{"formula": "gas-phase reaction Mo(N(CH3)2)4 → Mo(N(CH3)2)3(CH3N) + CH3", "xc": "ωB97M-V//PBE0-D3(BJ)", "remark": "not checked against measurements", "298 K enthalpy of reaction [kJ/mol]": 195.4}
{"formula": "gas-phase reaction Al(CH3O)I2 → Al(CH3O)I + I", "xc": "RPBE//PBE0-D3(BJ)", "remark": "not checked against measurements", "298 K enthalpy of reaction [kJ/mol]": 291.2}
{"formula": "the gas-phase oxidative addition IrCl(CO)3 + H2O → IrH(OH)Cl(CO)3", "xc": "PW6B95-D3(BJ)//ωB97X-D3(BJ)", "remark": "the same calculation in ωB97M-V missed its lab check on transition metals' reaction enthalpies", "H(products) − H(reactants) at 298 K [kJ/mol]": 65.6}
{"formula": "gas-phase oxidative addition Ru(cod)(CO)2 + NH3 → RuH(NH2)(cod)(CO)2", "case": "cod: 1,5-cyclooctadiene", "xc": "ωB97M-V//ωB97X-D3(BJ)", "remark": "this method missed its lab check on transition metals' reaction enthalpies", "H(products) − H(reactants) at 298 K [kJ/mol]": -10.5, "Gibbs free energy of reaction at 100 °C and 1 bar [kJ/mol]": 49.8, "Gibbs free energy of reaction at 200 °C and 1 bar [kJ/mol]": 65.7, "Gibbs free energy of reaction at 300 °C and 1 bar [kJ/mol]": 81.4, "Gibbs free energy of reaction at 400 °C and 1 bar [kJ/mol]": 96.9}
{"formula": "protonolysis reaction NbCl5(g) + N2H4(g) → Nb(NH2NH)Cl4(g) + HCl(g)", "xc": "PBE0-D3(BJ)//ωB97X-D3(BJ)", "remark": "the same calculation in ωB97M-V missed its lab check on transition metals' reaction enthalpies", "H(products) − H(reactants) at 298 K [kJ/mol]": -35.8}
{"formula": "gas-phase reaction Mo(acac)3 → Mo(CH3C(O)CHC(CH2)O)(acac)2 + H", "case": "acac: acetylacetonate", "xc": "optB88-vdW//PBE0-D3(BJ)", "remark": "not checked against measurements", "298 K enthalpy of reaction [kJ/mol]": 304.9}
{"formula": "gas-phase reaction Rh(Me-amd)3 + NH3 → Rh(NH2)(Me-amd)2 + HMe-amd", "case": "Me-amd: N,N'-dimethylacetamidinato", "xc": "ωB97M-V//PBE0-D3(BJ)", "remark": "not checked against measurements", "molar enthalpy of reaction, Δ_rH_m, at 298 K [kJ/mol]": 122.8, "G(products) − G(reactants) at 298 K and 1 bar [kJ/mol]": 113, "G(products) − G(reactants) at 500 K and 1 bar [kJ/mol]": 103, "G(products) − G(reactants) at 700 K and 1 bar [kJ/mol]": 91}
{"formula": "gas-phase reaction SiH3Br → SiH2Br + H", "xc": "optB88-vdW//PBE0-D3(BJ)", "remark": "not checked against measurements", "298 K enthalpy of reaction [kJ/mol]": 368.0}
{"formula": "gas-phase reaction AlH2(CH3) → AlH2 + CH3", "xc": "optB88-vdW//PBE0-D3(BJ)", "remark": "not checked against measurements", "298 K enthalpy of reaction [kJ/mol]": 325.6}
{"formula": "gas-phase reaction TiCp2Me2 + NH3 → TiCpMe2(NH2) + CpH", "xc": "r²SCAN-D4//PBE0-D3(BJ)", "remark": "not checked against measurements", "molar enthalpy of reaction, Δ_rH_m, at 298 K [kJ/mol]": 64.7}
{"formula": "gas-phase reaction Al(C2H5)2(CH3) → Al(C2H5)(CH3) + C2H5", "xc": "rev-vdW-DF2//PBE0-D3(BJ)", "remark": "not checked against measurements", "298 K enthalpy of reaction [kJ/mol]": 298.9}
{"formula": "the gas-phase reaction Mg(NMe2)2 + H2O → Mg(NMe2)(OH) + HNMe2", "xc": "CCSD(T)//PBE0-D3(BJ)", "remark": "not checked against measurements", "molar enthalpy of reaction, Δ_rH_m, at 298 K [kJ/mol]": -67.4}